Compound, System, Functional, Remark, Result
a-SiO2 surface with OH coverage of 4.1 nm⁻², "etch step (*O)3Si(OH) + H3PO4(g) → (*O)2Si(OH)(OPO(OH)2) + *OH (H3PO4 breaking the Si-O back bond), Si site with initial Si-O bond lengths of 1.59, 1.62, 1.64 and 1.65 Å, cleavage of the 1.65 Å bond, 1.45 nm² surface cell", transition-state theory on r²SCAN+rVV10, "this method missed its lab check on barriers; a higher saddle may lie on the way; one patch of a glass that a learned potential made; one site of one small amorphous model; the surface is metastable, as it has a lower form", log10 of the elementary-step rate per free surface site in s⁻¹ from the gas at p = 1 Torr and T = 600 °C 1.4; log10 of the rate constant in s⁻¹ for reaction from the adsorbed state at 25 °C -6.2; log10 of the rate constant in s⁻¹ for reaction from the adsorbed state at 250 °C 1.9; log10 of the rate constant in s⁻¹ for reaction from the adsorbed state at 600 °C 6.2
hydrogen-passivated silicon (001) 2×1 surface at +3.0% strain parallel to the surface, "reaction SiH4(g) + H* → SiH3* + H2(g) (exchange with a surface group; the molecule's Si atom gives one of its own H atoms to the leaving group, and takes the surface's) at a surface Si atom, in-plane supercell area 2.51 nm²", transition-state theory on ωB97M-V//r²SCAN+rVV10 with a CCSD(T) cluster correction, not checked against measurements, "common logarithm of the barrier-crossing frequency per free site, in s⁻¹, from the gas at 1 Torr and 400 °C -12.2; common logarithm of the barrier-crossing frequency per free site, in s⁻¹, from the gas at 1 Torr and 600 °C -8.3; common logarithm of the barrier-crossing frequency per free site, in s⁻¹, from the gas at 1 Torr and 800 °C -5.7; common logarithm of the barrier-crossing frequency per free site, in s⁻¹, from the gas at 1 Torr and 1000 °C -4.0; log10 of the rate constant in s⁻¹ from the adsorbed state at 400 °C -5.3; log10 of the rate constant in s⁻¹ from the adsorbed state at 600 °C -1.1"
"bare silicon (001) wafer surface, 2×1 reconstructed", "reaction SiH3CH3(g) → SiH2CH3* + H* (dissociative adsorption) at the two atoms of one dimer (bare Ge and bare Ge), in-plane supercell area 2.36 nm²", transition-state theory on r²SCAN+rVV10, this method missed its lab check on barriers, "common logarithm of the barrier-crossing frequency per free site, in s⁻¹, from the gas at 1 Torr and 400 °C 1.6; common logarithm of the barrier-crossing frequency per free site, in s⁻¹, from the gas at 1 Torr and 600 °C 1.8; common logarithm of the barrier-crossing frequency per free site, in s⁻¹, from the gas at 1 Torr and 800 °C 1.9; common logarithm of the barrier-crossing frequency per free site, in s⁻¹, from the gas at 1 Torr and 1000 °C 2.1; log10 of the rate constant in s⁻¹ from the adsorbed state at 400 °C 8.2; log10 of the rate constant in s⁻¹ from the adsorbed state at 600 °C 9.1"